First-principles data

MACE-MPA-0 (machine-learned potential) predicts that the (010) surface of W3Mo [Cmmm] (9.0 Å film) has a surface energy of 3.17 J/m².
DFT (LDA) predicts that the (0001) surface of C40 TaSi2 [P6422] (8.7 Å film) (remark: doubtful: it includes the strain energy of another functional's geometry) has a surface energy of 2.69 J/m².
DFT-PBEsol gives the CoNiGeSi (100) surface [P2_1, No. 4] (9.2 Å film) (remark: doubtful: it includes the strain energy of another functional's geometry) a surface energy of 1.51 J/m².
PW91 predicts that the BPS4 (100) surface [I-4, No. 82] (10.6 Å film) (remark: doubtful: it includes the strain energy of another functional's geometry) has a surface energy of 0.47 J/m².
r2SCAN+D3(BJ) predicts that the rock-salt GeC (001) surface [Fm-3m, No. 225] (19.5 Å film) (remark: doubtful: it includes the strain energy of another functional's geometry) has a surface energy of 1.12 J/m².
DFT-PBE gives the (110) surface of CaCrO4 [I41/amd] (13.0 Å film) (remark: doubtful) a surface energy of 0.40 J/m².
WC predicts that the AlGa2N3 (10-10) surface [P-3m1, No. 164] (5.2 Å film) (remark: doubtful: it includes the strain energy of another functional's geometry) has a surface energy of 2.74 J/m².
DFT-PBEsol predicts that the (010) surface of In2AlP3 [Imm2] (12.2 Å film) has a surface energy of 0.72 J/m².
DFT-PBEsol predicts that the KMo3Te3 (0001) surface [P6_3/m, No. 176] (6.8 Å film) has a surface energy of 0.84 J/m².
DFT-PBEsol predicts that the AlNbO4 (010) surface [Pbcn, No. 60] (5.6 Å film) has a surface energy of 0.81 J/m².
PET-OMAD-S (machine-learned potential) predicts that the (100) surface of BeZnSnGeP4 [I-4] (5.4 Å film) has a surface energy of 0.95 J/m².
DFT-PBEsol gives the In2AlSb3 (11-20) surface [P3m1, No. 156] (4.5 Å film) a surface energy of 0.41 J/m².
PET-OMAD-S+D3(BJ) (machine-learned potential) predicts that the B1 AgCl (110) surface (15.4 Å film) has a surface energy of 0.68 J/m².
SevenNet-0 (machine-learned potential) gives the rhombohedral LaOF (0001) surface (20.1 Å film) a surface energy of 0.81 J/m².
DFT-PBE predicts that the (10-10) surface of wurtzite AlP [P63mc] (10.0 Å film) (remark: doubtful: it includes the strain energy of another functional's geometry) has a surface energy of 0.79 J/m².
SevenNet-0 (machine-learned potential) gives the Nb2CN (11-20) surface [R-3m, No. 166] (9.4 Å film) a surface energy of 1.97 J/m².